Calculated properties

gaseous AlMe2(nBu), name: butyldimethylaluminium by G0W0@ωB97X-D3(BJ)//ωB97X-D3(BJ) → binding energy of occupied level 1 (counted from the highest, with levels of like energy grouped) 9.4 eV
2×1 reconstruction of the clean Ge(001) surface, reaction NH3(g) → NH2* + H* (dissociative adsorption; NH2 goes to the Ge atom and H to the Sn atom) at neighbouring atoms of two dimers in one row (bare Ge and bare Sn), in-plane supercell area 2.56 nm² by r2SCAN+rVV10 → N-Ge distance at the transition state (a bond that the reaction forms) 1.93 Å, H-Sn distance at the transition state (a bond that the reaction forms) 1.85 Å, N-H distance at the transition state (a bond that the reaction breaks) 1.76 Å, lower bound on the transition state's imaginary frequency 799 cm-1
V_O–S pair near the amorphous Al₂O₃/β-Ga₂O₃(2̄01) heterointerface, d_int = 1.1 Å (in a-Al₂O₃, from interface #1) by HISS (remark: one site in one model; a metastable level in HSE06; includes a wider rearrangement of the stack; the same calculation in HSE06 missed its lab check) → transition level above valence band of β-Ga2O3 (+3/+2) 1.53 eV, transition level above valence band of β-Ga2O3 (+2/+1) 3.27 eV
NH₂-functionalized α-cristobalite SiO₂(101) (4.9 groups/nm²), C atom (in C4H10AlO; bonded to H, O and 2 C) of the adsorbed product of the step N-H* + AlMe2(OiPr) → N-AlMe(OiPr)* + CH4, adsorbed at an areal density of 0.61/nm² by r2SCAN on r2SCAN+rVV10 geometries (remark: one of several forms of this termination; the surface is metastable, as it has a lower form; the product may have lower forms) → Bader charge of C (ground state) 0.65 e, Bader charge of C (with the core hole, counting its charge) -0.53 e, adsorbate's gain of Bader electrons with the core hole (which overstates the charge transfer) 0.09
amorphous Ga-Zn-O with Ga:Zn = 1:2, Zn atom (bonded to 4 O; 3.15 Å from the defect) at an O vacancy (charge +2; the missing O was bonded to 1 Ga and 2 Zn; nearest metals Zn at 2.3 Å, Zn at 2.6 Å, Ga at 2.9 Å, Zn at 3.1 Å and Zn at 3.1 Å) by DFT (r2SCAN) (remark: not checked against measurements; a learned potential made the glass; without the cell's charged background, about 0.2 eV higher per unit of positive charge; with the core hole its sign may differ) → initial-state Zn 1s binding-energy shift (relative to its element's mean in the defect-free film) -0.06 eV, initial-state Zn 1s binding-energy shift (relative to the same atom without the defect) -0.07 eV
sapphire (aluminum(III) oxide), hafnium incorporated on the aluminum sublattice paired with zinc incorporated on the aluminum sublattice (HfAl–ZnAl), q = -1, S = 1/2, approximately C1 symmetry by hybrid DFT (HSE06) → net spin on all the Al atoms 0.04 electrons, net spin on all the Hf atoms 0.65 electrons, net spin on all the O atoms 0.30 electrons, net spin on all the Zn atoms 0.01 electrons
SiH(NMe2)3 adsorbed on bare Al(111), coverage 0.91 per nm², intact by r2SCAN+rVV10 → work function change on adsorption -0.73 eV
pristine AlN(101̄0), ordered monolayer of the phosphonic acid C6H6F9O3P (R-PO(OH)2 → RPO3H* + H*, R = 1H,1H,2H,2H-perfluorohexyl, H* on a surface anion), packing density 3.24 molecules/nm², 1 per supercell by rev-vdW-DF2 (remark: not checked against measurements; protons moved, so the layer isn't quite the equation's product) → reaction energy per molecule (from the uncoated surface and the gas, negative if favourable) -6.99 eV, reaction energy per area (from the uncoated surface and the gas, negative if favourable) -22.6 eV/nm²
LiRh₃ [Imm2] by TASK (remark: not checked against measurements) → product ρλ of resistivity and mean free path (constant mean free path, along a) 4.62 ×10⁻¹⁶ Ω m², product ρλ of resistivity and mean free path (constant mean free path, along b) 9.96 ×10⁻¹⁶ Ω m², product ρλ of resistivity and mean free path (constant mean free path, along c) 6.73 ×10⁻¹⁶ Ω m², product ρλ of resistivity and mean free path (constant mean free path, averaged over directions) 6.45 ×10⁻¹⁶ Ω m²
reaction MoCl₅(g) + 13/3 SiH₃Cl(g) → MoSi₂(s) + 7/3 SiCl₄(g) + 13/2 H₂(g) by CCSD(T) with measured sublimation enthalpies and rev-vdW-DF2's formation energy of the solid → reaction enthalpy at 298 K -7.09 eV
hydrogenated amorphous silicon, with 10% H (modelled as H12Si108), reaction Si-H + HBr → Si-Br + H2 of one molecule with one Si-H bond, at the bond with the lowest transition state found by r2SCAN+rVV10 (remark: barely checked against measurements; a learned potential made the glass; probably about 0.2 eV too low, to judge by coupled cluster on molecules; the molecule may have easier ways to react; a higher saddle may lie on the way) → activation barrier (from the molecule's lowest state beside the bond) 0.17 eV
borophosphosilicate glass (Si₂₈B₆P₄O₇₅, B:P:Si = 3:2:14), reaction P=O + HCl → P(Cl)-OH of one molecule with one P=O bond, at one 1.45 Å double bond between the attacked P (bonded to 4 O) and O (bonded to 1 P), selected for its low transition state by PBE0-D3(BJ) on r2SCAN+rVV10 geometries (remark: the same calculation in r2SCAN+rVV10 missed its lab check on reaction energies; the glass is a bond-switching model) → reaction energy (from the free gas and the empty glass, negative if favourable) 0.36 eV